BLYP predicts that wurtzite aluminium phosphide (uniaxial strain ∥ [1-100]: +1%) has an E(ε) − E(0) of 0.848 meV atom⁻¹ and a uniaxial stress (tension positive) of 1.221 GPa. SevenNet-0 (machine-learned potential) gives Si2GeO6 (C222) (+2% equibiaxial strain in (100), other strain components zero) an E(ε) − E(0) of 9.227 meV atom⁻¹ and a mean in-plane stress σ∥ (positive = tensile) of 4.824 GPa. PET-OMAD-S (machine-learned potential) predicts that ilmenite-type magnesium metatitanate (-2% (0001) biaxial strain) has an E(ε) − E(0) of 10.32 meV atom⁻¹ and a mean in-plane stress σ∥ (positive = tensile) of -8.270 GPa. PBE+D3(BJ) predicts that MoSTe (Cm) (+4.5% uniaxial strain along [001]) has an E(ε) − E(0) of 16.68 meV atom⁻¹ and a uniaxial stress (tension positive) of 5.573 GPa. AM05 gives Hg4SeTe3 (R3m) (uniaxial strain ∥ [0001]: +0.5%) an E(ε) − E(0) of 0.132 meV atom⁻¹ and a uniaxial stress (tension positive) of 0.287 GPa. PBEsol predicts that MgTaNbO6 (P42nm) (+2.25% biaxial strain in the (001) plane, other dimensions held) has an E(ε) − E(0) of 12.76 meV atom⁻¹ and a mean in-plane stress σ∥ (positive = tensile) of 8.019 GPa. PBE predicts that SnTiSr2O6 (I4/m) (uniaxial strain ∥ [001]: +3%) has an E(ε) − E(0) of 7.166 meV atom⁻¹ and a uniaxial stress (tension positive) of 5.838 GPa. SevenNet-0 (machine-learned potential) gives Ruddlesden-Popper strontium orthostannate (I4/mmm) (+2.4% (100) biaxial strain) an E(ε) − E(0) of 13.32 meV atom⁻¹ and a mean in-plane stress σ∥ (positive = tensile) of 5.559 GPa. optB88-vdW predicts that 1T-hafnium disulphide (P-3m1) (-1.5% (0001) biaxial strain) has an E(ε) − E(0) of 5.520 meV atom⁻¹ and a mean in-plane stress σ∥ (positive = tensile) of -2.714 GPa. r2SCAN gives Sn3SiGe4 (Cm) (+1% (001) biaxial strain) an E(ε) − E(0) of 1.813 meV atom⁻¹ and a mean in-plane stress σ∥ (positive = tensile) of 1.089 GPa. LDA predicts that SbPO5 (C2/c) (+2.4% shear strain between [010] and [100]) has an E(ε) − E(0) of 1.033 meV atom⁻¹ and a shear component of the stress tensor of 1.108 GPa. non-SCC DFTB (tight binding) predicts that SiO2 (silicon dioxide) (Fd-3m) (uniaxial strain ∥ [001]: -2.4%) has an E(ε) − E(0) of 2.455 meV atom⁻¹ and a uniaxial stress (tension positive) of -1.955 GPa. GFN1-xTB (tight binding) gives Ge2Si (I-4m2) (+2% (001) biaxial strain) an E(ε) − E(0) of 6.259 meV atom⁻¹ and a mean in-plane stress σ∥ (positive = tensile) of 2.071 GPa. MACE-MPA-0 (machine-learned potential) predicts that Zn3Cd2MgO6 (P3m1) (+1% (0001) biaxial strain) has an E(ε) − E(0) of 1.293 meV atom⁻¹ and a mean in-plane stress σ∥ (positive = tensile) of 1.481 GPa. PBEsol predicts that Ti2PbSrO6 (I-42m) (+0.5% (001) biaxial strain) has an E(ε) − E(0) of 0.484 meV atom⁻¹ and a mean in-plane stress σ∥ (positive = tensile) of 1.568 GPa. GFN1-xTB (tight binding) gives SiSn (R3m) (+3.6% shear deformation between [1-100] and [11-20]) an E(ε) − E(0) of 2.081 meV atom⁻¹ and a shear component of the stress tensor of 0.720 GPa. PET-OMat-S+D3(BJ) (machine-learned potential) predicts that Cu2CoSnS4 (CCoTS) (Fmm2) (+2% (001) biaxial strain) has an E(ε) − E(0) of 3.583 meV atom⁻¹ and a mean in-plane stress σ∥ (positive = tensile) of 1.434 GPa. PBE gives NbNO (I41md) (uniaxial strain ∥ [110]: +1%) an E(ε) − E(0) of 0.720 meV atom⁻¹ and a uniaxial stress (tension positive) of 1.762 GPa. PBE gives AgYGe (P-62m) (-3% axial strain along [11-20] at fixed cross-section) an E(ε) − E(0) of 9.158 meV atom⁻¹ and a uniaxial stress (tension positive) of -4.847 GPa. MACE-MPA-0 (machine-learned potential) predicts that Ni2CuSn (Ama2) (+1% biaxial strain in the (001) plane) has an E(ε) − E(0) of 1.963 meV atom⁻¹ and a mean in-plane stress σ∥ (positive = tensile) of 2.343 GPa. LDA gives InPO4 (indium(III) phosphate) (Pnma) (uniaxial strain ∥ [010]: -1.2%) an E(ε) − E(0) of 0.747 meV atom⁻¹ and a uniaxial stress (tension positive) of -1.625 GPa. CHGNet 0.3.0 (machine-learned potential) predicts that wurtzite copper(I) hydride (+2% equibiaxial strain in (10-10), other strain components zero) has an E(ε) − E(0) of 4.919 meV atom⁻¹ and a mean in-plane stress σ∥ (positive = tensile) of 5.033 GPa. MACE-MPA-0 (machine-learned potential) gives AgCrS2 (C2/m) (+2.4% biaxial strain in the (001) plane) (remark: doubtful) an E(ε) − E(0) of 9.912 meV atom⁻¹ and a mean in-plane stress σ∥ (positive = tensile) of 3.060 GPa. SevenNet-l3i5+D3(BJ) (machine-learned potential) gives TiZr2HfO8 (Pm) (+3% equibiaxial strain in (001), other strain components zero) an E(ε) − E(0) of 26.96 meV atom⁻¹ and a mean in-plane stress σ∥ (positive = tensile) of 6.669 GPa.